Crystal  Symmetry  Case  Theory  Remark  Result
WSi$_2$  I4/mmm  antisite disorder, LRO parameter 0.76, ordered = 1, random = 0  r²SCAN on PBEsol geometries  -  density of states at the Fermi level 0.27 states/(eV atom); excess energy per atom over the defect-free crystal 0.308 eV per atom
4H-Ag  P63/mmc  r2SCAN structure  HSE06 hybrid DFT  -  ⟨v$_F$⟩ 16.3 ×10⁵ m/s
Nd:ZrO$_2$ in the antipolar Pbca phase, 6.25 cation% Nd, with compensating V_O on 1.56% of O sites  -  0 GPa, Zr$_{30}$Nd$_2$O$_{63}$ quasirandom supercell, single configuration  HSE06 on r²SCAN+rVV10 geometries  not checked against measurements; 4f levels left out  theoretical E$_{gap}$ (counting any defect levels) 4.94 eV
beta-Ga$_2$O$_3$  C2/m  substitutional scandium on the gallium site (Sc$_\text{Ga}$), Ga(oct) site, charge state 0, directional average  r²SCAN + T-matrix and Boltzmann transport  this method missed its lab check  defect concentration at which κ$_{latt}$(300 K) is 10% below its defect-free value 3.9e+20 cm^-3
zincite (ZnO)  -  indium–copper defect pair (In$_\text{Zn}$–Cu$_\text{Zn}$), charge state 0  r2SCAN meta-GGA  -  q$_{Bader}$(O) for one atom 1.2 Å from the defect center -1.24 e; q$_{Bader}$(O) for one atom 2.0 Å from the defect center -1.27 e; mean QTAIM charge q(O) of 2 atoms 2.9 Å from the centre of the defect -1.27 e; mean QTAIM charge q(Zn) of 2 atoms 2.9 Å from the centre of the defect 1.26 e; mean QTAIM charge q(O) of 2 atoms 3.0 Å from the centre of the defect -1.24 e; q$_{Bader}$(O) for one atom 3.7 Å from the defect center -1.28 e
ZrHfO$_4$  P2$_1$  substitutional carbon on the hafnium site (C$_\text{Hf}$), ordered phase of the alloy  DD-RSH-CAM  the carriers may be the host's own; a charge may not be stable  highest stable charge state 4 e
amorphous In-Ga-Zn oxide (In:Ga:Zn = 1:1:2)  -  defect-free, quenched sample 5  r²SCAN ΔSCF  such values missed their lab check; a learned potential made the glass  shift in the average binding-energy separation (O 1s minus In 3d) with respect to crystalline In$_2$O$_3$ 0.22 eV; shift in the mean binding-energy separation (O 1s minus Ga 2p) with respect to crystalline β-Ga$_2$O$_3$ -0.24 eV; shift in the average binding-energy separation (O 1s minus Zn 2p) with respect to crystalline ZnO -0.32 eV
amorphous TiO$_2$ with 4.1 OH per nm² plus the O-MoO$_2$Cl* groups left by O-H* + MoO$_2$Cl$_2$ → O-MoO$_2$Cl* + HCl  -  H2 adsorbed, in-plane cell area 1.46 nm², pressure of the gas 10 Pa  transition-state theory on r²SCAN+rVV10  not checked against measurements; one patch of a glass that a learned potential made; the precursor's own reaction is doubtful  log10 of the equilibrium fractional coverage of the molecular (non-dissociated) precursor state at 250 °C, ignoring its reactions -7.2
zinc-blende GaAs  F$\bar{4}$3m  silicon–silicon defect pair (Si$_\text{Ga}$–Si$_\text{As}$), charge 0, C3v symmetry, atom: one of the defect's two Si, with 1 Si and 3 Ga as neighbours  r2SCAN meta-GGA  -  largest eigenvalue of the on-site force-constant matrix (all other atoms held fixed) 12.7 eV/Å²; self-force constant along the middle principal axis with the rest of the lattice frozen 12.5 eV/Å²; minimum principal value of the onsite force-constant tensor Φ$_{ii}$ (all other atoms clamped) 12.5 eV/Å²
a-InGaZnO$_4$ (low density, 5.24 g/cc)  -  O atom (bonded to 2 In and 1 Ga at 1.79 to 2.12 Å), melt-quench model no. 3, without defects  LAK on r²SCAN geometries  such values missed their lab check; a learned potential made the glass  ¹⁷O quadrupolar coupling constant C_Q 4.62 MHz
model 2 of an amorphous SiO$_2$ film on amorphous InGaZnO$_4$  -  O atom (bonded to 1 Si at 1.62 Å and 2 In at 2.25 to 2.32 Å; 4.1 Å from the defect's centre; 0.5 Å into the amorphous InGaZnO4 from the interface) at an O vacancy with added H (charge +1; 2.8 Å into the amorphous SiO2 from the interface) in a stack  PBEsol ΔSCF on HSE06 geometries  atoms' shifts narrowly missed their lab check; one small model of the interface; atoms move off their sites  O 1s BE shift vs. the same atom without the defect 0.18 eV; initial-state term of ΔE$_B$(O 1s) relative to the same atom in the defect-free model 0.31 eV; core-hole screening contribution to the O 1s shift with respect to the same atom in the absence of the defect -0.13 eV
Al$_3$Ti  I4/mmm  nitrogen in an interstitial position (N$_\text{i}$), at 1 bar N$_2$, assuming no compound formation  RPBE on rescaled r²SCAN geometries  not checked against measurements  log10 of the nitrogen solubility (atoms per host atom) at 800 °C -2.8